Computed values

Pt3Al (space group I4/mcm), Cu substituting for Al, 1 in 8 | DFT-r2SCAN | a 5.467 Å | unit-cell edge length c 7.877 Å | average bond length at the dopant site (12 nearest neighbors) 2.765 Å | per-atom volume change ΔV/V0 -0.258 %
In2ZrI6 (space group R-3), nanosheet, 2 layers | HISS | calculated energy gap 2.22 eV
Ni3In (space group I4/mmm), (100) surface, 5.7 Å film | BEEF-vdW (remark: doubtful: the average over energy may be far from the value at the Fermi level itself, and can even change the other way) | density of electronic states g(E) within roughly 0.2 eV on either side of the Fermi level 1.499 states/eV per atom
Ti2CO (space group P4/mmm) | DFT-HSE06 | density of electronic states g(E) within roughly 0.4 eV on either side of the Fermi level 0.335 states/eV per atom
Sc3InGa4O12 (space group C2/m) | DFT-r2SCAN | electron effective mass m* 0.35 m_e
InGaSSe2 (space group R3m), nanosheet, 1 layer | r2SCAN+rVV10 (remark: doubtful: it includes the strain energy of another functional's geometry) | ΔEf -0.69 eV per atom
Pd12In3Sb (space group P4/mmm), neutral Pd vacancy (site 1 of 5), 32-atom cell | DFT-PBEsol | density of electronic states g(E) within roughly 0.4 eV on either side of the Fermi level 0.626 states/eV per atom
YRh2PdGa4 (space group R-3m), neutral Ga vacancy (10-fold site), 32-atom cell, from the pure elements | DFT-PBEsol (remark: doubtful) | defect formation energy 1.45 eV